Formula, Symmetry, System, Theory, Remark, "Film resistivity ρ at t = 5 nm, T = 295 K [μΩ-cm]", "Film resistivity ρ at t = 10 nm, T = 295 K [μΩ-cm]", "Film resistivity ρ at t = 20 nm, T = 295 K [μΩ-cm]"
orthorhombic Rh3Li, No. 44, "(001) top surface, current in that plane and perpendicular to [100], single crystal with fully diffuse surfaces", r2SCAN + a Boltzmann size-effect model, not checked against measurements; its bulk resistivity comes from a calculation that missed its lab check, 26.6, 22.6, 20.5
WPt2, Immm, "(110) top surface, current in that plane and perpendicular to [1-11], single crystal with fully diffuse surfaces", r2SCAN + a Boltzmann size-effect model, not checked against measurements; its bulk resistivity comes from a calculation that missed its lab check, 36.6, 29.4, 25.7